Calculated properties

crystal & symmetry & case & method & result \\
\hline
Hg3Be4S3Te4 & R3m & - & r²SCAN & density 6.153 g/cm³; nearest-neighbor distance averaged over all atoms 2.380 angstrom; lattice parameter a 4.022 angstrom; unit cell dimension c 71.90 angstrom; average Be-site bond length (4 nearest neighbors) 2.385 angstrom \\
CoO$_6$PdSr & No. 163 & - & r²SCAN & density 4.932 g/cm³; nearest-neighbor distance averaged over all atoms 1.921 angstrom; lattice parameter a 5.025 angstrom; unit cell dimension c 10.75 angstrom \\
LaInSe2 & R3m & - & r²SCAN & density 5.294 g/cm³; nearest-neighbor distance averaged over all atoms 3.064 angstrom; lattice parameter a 4.390 angstrom; unit cell dimension c 23.21 angstrom; average La-site bond length (6 nearest neighbors) 3.024 angstrom \\
GeV$_5$ & No. 189 & - & r²SCAN & density 6.690 g/cm³; nearest-neighbor distance averaged over all atoms 2.636 angstrom; lattice parameter a 4.575 angstrom; unit cell dimension c 4.483 angstrom; average V-site bond length (12 nearest neighbors) 2.676 angstrom \\
Fe$_2$RuTa & No. 123 & - & GGA-PBEsol & density 12.71 g/cm³; nearest-neighbor distance averaged over all atoms 2.621 angstrom; lattice parameter a 3.707 angstrom; unit cell dimension c 3.743 angstrom; average Ta-site bond length (12 nearest neighbors) 2.630 angstrom \\
NiO$_2$Sb & No. 20 & spins alternating (001) planes & r²SCAN & density 6.506 g/cm³; nearest-neighbor distance averaged over all atoms 2.025 angstrom \\
C$_2$H$_8$CaN$_2$O$_4$Te$_2$ & No. 14 & at 8 GPa & r²SCAN+rVV10 & density 3.486 g/cm³; nearest-neighbor distance averaged over all atoms 1.193 angstrom; average Ca-site bond length (6 nearest neighbors) 2.399 angstrom \\
Ag$_9$Cr$_2$Ti & No. 123 & - & r²SCAN & density 8.982 g/cm³; nearest-neighbor distance averaged over all atoms 2.886 angstrom; lattice parameter a 4.082 angstrom; unit cell dimension c 12.46 angstrom; average Ag-site bond length (12 nearest neighbors) 2.903 angstrom \\